DFT results

DFT (r2SCAN) gives Zr2PdCu3Al2 (P3m1) an electronic density of states near the Fermi level (within about 0.2 eV) of 0.365 states/eV per atom. hybrid DFT (HSE06) gives rhombohedral La$_{2}$SnSe (No. 166) an electronic density of states near the Fermi level (within about 0.2 eV) of 0.315 states/eV per atom and an average band velocity magnitude at E$_{F}$ of 4.415 10⁵ m/s. hybrid DFT (HSE06) predicts that rhombohedral SrCaPt$_{3}$Zn (No. 160) ([1-100] axis strained uniaxially by +0.75%) has an electronic density of states near the Fermi level (within about 0.2 eV) of 0.243 states/eV per atom, a strain-induced change in total energy of 0.559 meV atom⁻¹ and a longitudinal stress in uniaxial tension (+) or compression (−) of 1.177 GPa. PBEsol+SOC gives V3S3SeTe2 (Cm) an electronic density of states near the Fermi level (within about 0.2 eV) of 0.586 states/eV per atom, a largest atomic spin magnetic moment of 0.683 Bohr magnetons and a largest orbital moment magnitude on any atom of 0.011 Bohr magnetons.